First-principles data

## Ti3S2Se4 (P3m1, #156)
r²SCAN+rVV10 results
elastic constant C33: 40.03 GPa
elastic constant C44: 13.10 GPa
Poisson's ratio (Hill average): 0.222

## InPO4 (I41/amd)
GGA-PBEsol results
elastic constant C33: 396.6 GPa
elastic constant C44: 67.78 GPa
Poisson's ratio (Hill average): 0.320
longitudinal speed of sound in a polycrystal: 6.604 km/s
transverse speed of sound in a polycrystal: 3.398 km/s
elastic Debye temperature: 508.3 K

## Ru2CoAl4 (R-3m)
HSE results
elastic constant C33: 296.6 GPa
elastic constant C44: 64.99 GPa
Poisson's ratio (Hill average): 0.306
longitudinal speed of sound in a polycrystal: 6.608 km/s
transverse speed of sound in a polycrystal: 3.496 km/s
elastic Debye temperature: 483.1 K

## intermetallic RhPt2Al2 (P-3m1, #164)
HSE results
elastic constant C33: 316.2 GPa
elastic constant C44: 82.87 GPa
Poisson's ratio (Hill average): 0.307
longitudinal speed of sound in a polycrystal: 4.981 km/s
transverse speed of sound in a polycrystal: 2.631 km/s
elastic Debye temperature: 355.6 K

## intermetallic RuAl5 (P-3m1, #164)
GGA-PBEsol results
elastic constant C33: 190.0 GPa
elastic constant C44: 42.84 GPa
Drude plasma energy (mean over directions): 8.255 eV
Drude plasma energy (in the basal plane): 8.405 eV
Drude plasma energy (along c): 7.945 eV
resistivity times mean free path, ρλ (mean over directions): 7.532 10⁻¹⁶ Ω m²

## NbWSSe3 (P3m1, #156)
rVV10 results
elastic constant C33: 58.95 GPa
elastic constant C44: 10.04 GPa
Poisson's ratio (Hill average): 0.273

## intermetallic TaTi2Al4 (I4/mmm, #139)
GGA-PBEsol results
elastic constant C33: 202.9 GPa
elastic constant C44: 80.30 GPa
Poisson's ratio (Hill average): 0.247
longitudinal speed of sound in a polycrystal: 6.423 km/s
transverse speed of sound in a polycrystal: 3.724 km/s
elastic Debye temperature: 488.4 K

## ordered Hg0.5Zn0.5S0.5Se0.5 (P6_3mc, #186)
LDA results
elastic constant C33: 115.1 GPa
elastic constant C44: 13.85 GPa
Poisson's ratio (Hill average): 0.389
longitudinal speed of sound in a polycrystal: 3.717 km/s
transverse speed of sound in a polycrystal: 1.588 km/s
elastic Debye temperature: 186.6 K

## palladium aluminum germanide (PdAl6Ge2) (P-62m, #189)
GGA-PBEsol results
elastic constant C33: 125.7 GPa
elastic constant C44: 42.30 GPa
Poisson's ratio (Hill average): 0.322
longitudinal speed of sound in a polycrystal: 5.474 km/s
transverse speed of sound in a polycrystal: 2.805 km/s
elastic Debye temperature: 365.9 K

## hafnium gallium lead arsenide (Hf4GaPbAs6) (I-42m, #121)
GGA-PBEsol results
elastic constant C33: 209.2 GPa
elastic constant C44: 28.81 GPa
Poisson's ratio (Hill average): 0.307
longitudinal speed of sound in a polycrystal: 4.172 km/s
transverse speed of sound in a polycrystal: 2.200 km/s
elastic Debye temperature: 273.6 K

## titanium gallium nitride (Ti3GaN2) (P6_3/mmc, #194)
GGA-PBEsol results
elastic constant C33: 335.1 GPa
elastic constant C44: 142.3 GPa
Poisson's ratio (Hill average): 0.226
longitudinal speed of sound in a polycrystal: 7.999 km/s
transverse speed of sound in a polycrystal: 4.758 km/s
elastic Debye temperature: 694.0 K

## CsRbCdZrO4 (I-4, #82)
GGA-PBEsol results
elastic constant C33: 38.32 GPa
elastic constant C44: 15.12 GPa
highest zone-centre vibration of the computed cell: 729.9 cm⁻¹
Poisson's ratio (Hill average): 0.391
longitudinal speed of sound in a polycrystal: 3.392 km/s
transverse speed of sound in a polycrystal: 1.438 km/s

## intermetallic Sc5RuAl4 (P4/mmm, #123)
GGA-PBEsol results
elastic constant C33: 103.2 GPa
elastic constant C44: 87.85 GPa
Poisson's ratio (Hill average): 0.262
longitudinal speed of sound in a polycrystal: 6.418 km/s
transverse speed of sound in a polycrystal: 3.646 km/s
elastic Debye temperature: 459.2 K

## intermetallic ZrNbSn (I4/mmm, #139)
GGA-PBEsol results
elastic constant C33: 241.3 GPa
elastic constant C44: 45.83 GPa
Poisson's ratio (Hill average): 0.351

## TiPtAg (P4/nmm)
GGA-PBEsol results
elastic constant C33: 265.1 GPa
elastic constant C44: 73.51 GPa
Drude plasma energy (mean over directions): 3.766 eV
Drude plasma energy (in the basal plane): 4.085 eV
Drude plasma energy (along c): 3.026 eV
resistivity times mean free path, ρλ (mean over directions): 16.20 10⁻¹⁶ Ω m²

## Mg4NbSO4 (I4/m, #87)
GGA-PBEsol results
elastic constant C33: 312.2 GPa
elastic constant C44: 65.91 GPa
highest zone-centre vibration of the computed cell: 577.2 cm⁻¹
energy of mixing from Mg4NbO5 and Mg4NbS5 in the I4/m structure: 104.4 meV/atom
Poisson's ratio (Hill average): 0.273
longitudinal speed of sound in a polycrystal: 7.466 km/s

## NaSrCaInBr6 (R3, #146)
HSE03+SOC results
elastic constant C33: 25.15 GPa
elastic constant C44: 8.76 GPa
Poisson's ratio (Hill average): 0.346
longitudinal speed of sound in a polycrystal: 2.860 km/s
transverse speed of sound in a polycrystal: 1.387 km/s
elastic Debye temperature: 140.9 K

## intermetallic Zr6HfAl (P-6m2, #187)
HSE results
elastic constant C33: 189.1 GPa
elastic constant C44: 52.14 GPa
Poisson's ratio (Hill average): 0.279
longitudinal speed of sound in a polycrystal: 4.952 km/s
transverse speed of sound in a polycrystal: 2.741 km/s
elastic Debye temperature: 322.8 K

## intermetallic Ta2W2Ag (I4/mmm, #139)
GGA-PBEsol results
elastic constant C33: 213.0 GPa
elastic constant C44: 78.65 GPa
Drude plasma energy (mean over directions): 3.899 eV
Drude plasma energy (in the basal plane): 4.318 eV
Drude plasma energy (along c): 2.882 eV
resistivity times mean free path, ρλ (mean over directions): 11.55 10⁻¹⁶ Ω m²

## intermetallic Y4RuNi3 (P4/mmm, #123)
GGA-PBEsol results
elastic constant C33: 160.8 GPa
elastic constant C44: 37.48 GPa
Poisson's ratio (Hill average): 0.312
longitudinal speed of sound in a polycrystal: 4.716 km/s
transverse speed of sound in a polycrystal: 2.463 km/s
elastic Debye temperature: 309.4 K

## scandium sulfide (Sc3S2) (R-3m, #166)
LDA results
elastic constant C33: 167.8 GPa
elastic constant C44: 52.57 GPa
Poisson's ratio (Hill average): 0.281
longitudinal speed of sound in a polycrystal: 6.751 km/s
transverse speed of sound in a polycrystal: 3.724 km/s
elastic Debye temperature: 468.9 K

## tungsten boride (W3B2) (P4/mbm, #127)
HISS results
elastic constant C33: 620.2 GPa
elastic constant C44: 255.6 GPa
Poisson's ratio (Hill average): 0.254
longitudinal speed of sound in a polycrystal: 6.327 km/s
transverse speed of sound in a polycrystal: 3.632 km/s
elastic Debye temperature: 535.4 K

## intermetallic RaCd2Bi2 (P-3m1, #164)
GGA-PBEsol results
elastic constant C33: 54.27 GPa
elastic constant C44: 0.40 GPa
Poisson's ratio (Hill average): 0.421

## Li2PbF6 (P-31m)
GGA-PBEsol results
elastic constant C33: 98.41 GPa
elastic constant C44: 43.20 GPa
Poisson's ratio (Hill average): 0.259
longitudinal speed of sound in a polycrystal: 4.290 km/s
transverse speed of sound in a polycrystal: 2.447 km/s
elastic Debye temperature: 359.4 K